Calculated properties

formula & system & method & result \\
\hline
CH3CH2CH2N(CH3)CH3/NiSi(111) with mixed Ni/Si termination & - & rev-vdW-DF2 & shortest bond from adsorbate N to surface Si 2.08 Å; longest C-C bond length within the adsorbate 1.53 Å; longest C-N bond length within the adsorbate 1.51 Å \\
HfCp(NMe2)3 adsorbed on bare CoSi2(111), ending in a Si-Co-Si trilayer & coverage 0.91 per nm², intact & rev-vdW-DF2 & shortest bond from adsorbate N to surface Si 1.89 Å \\